DFT results

rutile GeO2 [P42/mnm], Ga on Ge's site next to a vacancy of O, in its lowest form at each charge / DD-r2SCAN (remark: not checked against measurements) / defect relaxation volume in charge state +1 at EF = E_VBM: 3.7 Å³ / relaxation volume in charge state +1 with the Fermi level at the conduction band minimum: 12.1 Å³ / sensitivity of the defect formation energy to biaxial tensile strain in the (001) plane, charge state +1, electron chemical potential at the VBM: -58 meV/% / dE_f/dε (uniaxial stress ∥ [100], tensile ε > 0, q = +1, EF = E_VBM): -15 meV/%
interstitial F at the metastable form of the coincidence interface of C54 TiSi2(001) with N-terminated wurtzite AlN(000-1), most stable interstitial site, one solute atom per 0.79 nm², matched at 4:9 surface cells, rotated by 0.1°, AlN strained by 2.5% and 1.9%, with a the shortest axis and c the longest / r²SCAN (remark: not checked against measurements; an idealized interface, with no sites tried inside the AlN; the clean interface may be only metastable) / energy of the segregated solute minus that of the solute at an interstitial site in bulk TiSi₂: -4.02 eV
2H-WSe₂, Re-for-W substitution next to a Cl-for-Se substitution, 2H polytype, at the measured lattice, charge 0 / r²SCAN (remark: such values missed their lab check, which had only other elements) / initial-state Se 3d core-level shift (CLS) in binding energy vs. pristine bulk, mean over 4 atoms 4.2 Å from the defect centre: 0.05 eV / initial-state W 4f core-level shift (CLS) in binding energy vs. pristine bulk, mean over 2 atoms 4.3 Å from the defect centre: -0.02 eV / initial-state Se 3d core-level shift (CLS) in binding energy vs. pristine bulk, mean over 2 atoms 4.7 Å from the defect centre: 0.09 eV / initial-state shift in W 4f core-electron binding energy (ΔCEBE) from its perfect-crystal value, for a single atom 5.3 Å from the defect center: 0.06 eV
amorphous Ga₂O₃, O vacancy (charge +1; the missing O was bonded to 3 Ga; nearest metals Ga at 1.5 Å, Ga at 1.8 Å, Ga at 2.3 Å, Ga at 3.2 Å and Ga at 3.3 Å) / HSE (remark: not checked against measurements; a learned potential made the glass) / relative energy E_rel (zero at the mean of the two neighboring charge states, positive for a never-stable form): 1.46 eV
monoclinic ZrO₂, Sb-for-Zr substitution, net spin 1 μB at charge 0 and 0 μB at charge -1 / HSE (remark: one charge is never the lowest (negative U)) / mass-weighted structural difference ΔQ = (Σ mi ΔR_i²)^½ between charge states 0 and -1: 2.17 amu^½ Å / largest single-atom relaxation between charge states 0 and -1: 0.20 Å
GaF₃(011̄2) surface at a six-coordinate site, reaction GaBr2* + F* + HBr(g) → GaBr3* + HF(g) at a top Ga atom (originally bonded to 6 F), 2.01 nm² cell / r2SCAN+rVV10 (remark: not checked against measurements; a state may be metastable) / reaction energy of the ligand's uptake: 0.72 eV
ZnTe [F-43m], Gd on Zn's site, in the growth that favours it most, with chemical potentials relative to the elements of -2.63 eV for Gd and -0.03 eV for Zn / r2SCAN+rVV10 with HSE06 band edges (remark: the guest's 4f shell is frozen; not checked against measurements) / defect formation energy at the valence band maximum (q = +1): 0.72 eV / defect formation energy at the valence band maximum (q = -1): 4.74 eV / defect formation energy at the valence band maximum (q = -2): 7.56 eV / defect formation energy at the valence band maximum (q = -3): 10.00 eV / formation energy with the Fermi level at midgap: 1.89 eV
wurtzite ZnO with Ce on 4.17% of the cation sites and compensating vacancies on 4.17% of the cation sites, stress-free, one quasi-random Zn44Ce2O48 cell, single domain / r2SCAN+rVV10 (remark: not checked against measurements) / piezoelectric stress constant e33: 1.16 C/m² / piezoelectric stress constant e31: -0.69 C/m² / piezoelectric stress constant e15: -0.54 C/m² / e31,f: -1.27 C/m²
OsAl [#221], unsupported 0.64-nm-thick nanosheet with (110) faces, made, 3 atomic layers / PBEsol + non-self-consistent spin-orbit coupling on rescaled r2SCAN geometries / g(EF), electronic density of states per atom at the Fermi level: 0.884 states/(eV atom)
bulk BP (F-43m) in which 1.56% of the phosphorus sites are occupied by germanium (impurity density 6.7×10²⁰ cm⁻³), periodic array of neutral dopants, at the undoped r2SCAN lattice, no spin-orbit coupling / LAK on r2SCAN geometries (remark: not checked against measurements) / distance of the Fermi level below the top of the valence band when as many holes are added to the undoped host's rigid bands: 0.231 eV / electronic density of states at EF from the undoped band structure, held rigid with the same number of valence band holes: 4.5e+21 per eV per cm³
perovskite-type SrHfO₃ co-doped on the Sr sublattice with 1 Bi and 1 Na per 8 formula units, lowest arrangement found, stress-free, space group P1 / DD-PBE0 on r2SCAN+rVV10 geometries (remark: not checked against measurements; functionals give different space groups) / computed electronic band gap: 5.85 eV
reaction TiCpCl3* + SiH3* → TiCpCl2* + SiH3Cl* on Si/Ti-terminated Ti5Si3(0001) / harmonic transition-state theory on optB88-vdW//rev-vdW-DF2 (remark: the same calculation in rev-vdW-DF2 missed its lab check on barriers; the program warned about an electronic state; an adsorbate's ring lies on the surface, and has nearly left its metal) / log10(k_rev/s⁻¹) at 300 °C, per site at unit coverages: -14.4
the gas-phase dissociative electron attachment e⁻ + Y(NCO)3 → Y(NCO)2 + NCO⁻ / ωB97M-V//ωB97X-D3(BJ) (remark: not checked against measurements) / thermochemical threshold at 0 K: 1.84 eV
amorphous Ga-Zn oxide (Ga:Zn = 5:1), O atom (bonded to 3 Ga; 3.74 Å from the defect) at interstitial H (charge +1; as a hydroxyl; nearest metals Ga at 2.3 Å, Ga at 2.4 Å, Ga at 2.7 Å, Ga at 2.9 Å and Ga at 3.1 Å) / LAK on r2SCAN geometries (remark: such values missed their lab check; a learned potential made the glass) / ¹⁷O quadrupole coupling constant (C_Q): 5.18 MHz
bare Ru(0001), C atom (bonded to 3 H and N; one of 3 alike) of intact adsorbed AlH3(NMe3), coverage 0.99 per nm² / r2SCAN ΔSCF on r2SCAN+rVV10 geometries (remark: not checked against measurements; the hole is probably overscreened in this small cell; a charge-transfer final state, so the main line may lie higher) / core-level C 1s binding-energy shift (relative to C bonded to 3 H and N in gaseous AlH3(NMe3), after adding the adsorbate-free surface's work function): 0.50 eV / final-state (screening) part of the C 1s shift (relative to C bonded to 3 H and N in gaseous AlH3(NMe3), after adding the adsorbate-free surface's work function): -1.53 eV
MoO2Br2 adsorbed on Mo(110) precovered with 10.7 CO per nm², 1.12 nm² cell / rev-vdW-DF2 (remark: it may split as it lands) / d_min(Mo_ads-Mo_surf): 2.71 Å / minimum adsorbate–surface Br–Mo distance: 2.78 Å / minimum adsorbate–surface O–Mo distance: 2.04 Å / longest Mo–Br bond in the adsorbed species: 2.64 Å / longest Mo–O bond in the adsorbed species: 2.01 Å